Calculated properties

Within r²SCAN + T-matrix and Boltzmann transport, Mn substituting for Al in sapphire (Al₂O₃) (defect charge +1, spin moment 3 μ_B, concentration 1·10²⁰ cm⁻³, neglecting scattering by free electrons and holes) (remark: this method missed its lab check on dopants that give free carriers; the defect's scattering is probably a little low; leaves out scattering by the defect's spin or reorientation) is found to have a lattice thermal conductivity at 300 K (perpendicular to c) of 35.8 W/(m K) and a lattice thermal conductivity at 300 K (along c) of 37.3 W/(m K).
Er substituting for In in ZnInGaO₄ (R3m, rhombohedral) (ordered cell, neutral defect density 1e20 cm⁻³) was studied in PBEsol (partly with r²SCAN force constants) + T-matrix and Boltzmann transport (remark: the same calculation in r2SCAN missed its lab check; the real, disordered material conducts heat much less well), where its lattice thermal conductivity at 300 K (perpendicular to c) equals 22.9 W/(m K) and its lattice thermal conductivity at 300 K (along c) equals 17.3 W/(m K).
Au substituting for C in 4H-SiC (4H structure, h site of the C sublattice, defect charge +3, 1 × 10^20 defects per cm³, scattering by free carriers omitted, mean over directions) was studied in PBEsol (partly with r²SCAN force constants) + T-matrix and Boltzmann transport (remark: the same calculation in r2SCAN missed its lab check on dopants that give free carriers; from a small supercell, whose images affect the defect strongly), where its lattice thermal conductivity at 300 K (with only the defect's mass change) equals 124 W/(m K).
Within HSE06 (partly with r²SCAN force constants) + T-matrix and Boltzmann transport, H on O's site in α-Ga2O3 (R-3c) (charge +1, no free-carrier scattering, 1e20 defects/cm³) (remark: the same calculation in r2SCAN missed its lab check on dopants that give free carriers; the defect's scattering is probably a little low) is found to have a lattice thermal conductivity at 300 K (perpendicular to c) of 13.3 W/(m K) and a lattice thermal conductivity at 300 K (along c) of 14.6 W/(m K).